Computed values

Calculations on Ir on Hf's site in monoclinic HfO2 (space group P21/c) (charge -2, spin 1/2, about C1 symmetry, nucleus: O with 2 Hf at 1.94 to 1.95 Å, 2.96 Å from the atom with the most spin) with r2SCAN on HSE06 geometries (remark: this charge is never the stable one; in a test radical the isotropic part was over 25% off the all-electron value) yield an isotropic hyperfine parameter a for ¹⁷O of -3.90 MHz and a ¹⁷O anisotropic HFCC A_aniso (A∥ = A_iso + 2A_aniso) of -1.71 MHz.